Computed values

At the r²SCAN+rVV10 level, a Cl atom (bonded to 3 W of the surface) of reacted SiMe3Cl (split into C3H9Si (on O) and Cl (on W)) on W(110), with half a layer of O in threefold hollows (2×1) (coverage 0.88 per nm²) (remark: other products may be lower) shows a closest Cl–W contact distance to the surface of 2.48 Å, a maximum Cl–W bond distance to the substrate of 2.71 Å and a height relative to the topmost heavy atom of the surface before adsorption of 0.8 Å.